Computed values

[DFT (r2SCAN)] InOTiZr2 (P4/mmm): saturation magnetisation μ_0M_s = 0.14 T, Fermi-level spin polarization = 25 %